Q: What does r2SCAN+rVV10 give for an antipolar o-Hf0.5Zr0.5O2 (001) film (Pbca, freestanding, 6 cation layers thick) (bare slab biaxially strained by +3%, Hf and Zr on alternating cation planes, indices based on a 10.0 × 5.2 × 5.1 Å unit cell) (remark: not checked against measurements; it may have no barrier to the lower form; only metastable)?
A: The out-of-plane distance between metal-ion layers 1 and 2, numbered from the termination with the higher vacuum level is 2.520 angstrom, the out-of-plane distance between metal-ion layers 2 and 3, numbered from the termination with the higher vacuum level is 2.540 angstrom, the out-of-plane distance between metal-ion layers 3 and 4, numbered from the termination with the higher vacuum level is 2.543 angstrom, the out-of-plane distance between metal-ion layers 4 and 5, numbered from the termination with the higher vacuum level is 2.535 angstrom and the out-of-plane distance between metal-ion layers 5 and 6, numbered from the termination with the higher vacuum level is 2.510 angstrom.